Simulation summary

- PdZnIn intermetallic [Cmcm, orthorhombic]: r2SCAN meta-GGA (ρλ)_max (worst transport axis) 17.5 ×10⁻¹⁶ Ω m²
- calcium tantalum boride CaTaB<sub>4</sub> [P6/mmm, hexagonal]: r2SCAN meta-GGA (ρλ)_max (worst transport axis) 20.3 ×10⁻¹⁶ Ω m²
- Zr<sub>2</sub>RhGa<sub>2</sub> intermetallic [C2/m, monoclinic]: r2SCAN meta-GGA (ρλ)_max (worst transport axis) 34.6 ×10⁻¹⁶ Ω m²
- ScZr<sub>4</sub>Zn intermetallic [P4/mmm, tetragonal]: r2SCAN meta-GGA (ρλ)_max (worst transport axis) 24.2 ×10⁻¹⁶ Ω m²
- Sc<sub>4</sub>C<sub>2</sub>SbSe [P-6m2, hexagonal]: r2SCAN meta-GGA (ρλ)_max (worst transport axis) 321 ×10⁻¹⁶ Ω m²
- copper manganese oxide CuMn<sub>3</sub>O<sub>8</sub> [R-3m, rhombohedral]: r2SCAN+U+rVV10 (ρλ)_max (worst transport axis) 140 ×10⁻¹⁶ Ω m², charge-current spin polarization P<sub>j</sub> -98 %
- MgZrAu intermetallic [P6<sub>3</sub>/mmc, hexagonal]: r2SCAN meta-GGA (ρλ)_max (worst transport axis) 20.5 ×10⁻¹⁶ Ω m²
- Y<sub>3</sub>Mg<sub>3</sub>IrPtCu [P-6, hexagonal]: r2SCAN meta-GGA (ρλ)_max (worst transport axis) 30.0 ×10⁻¹⁶ Ω m²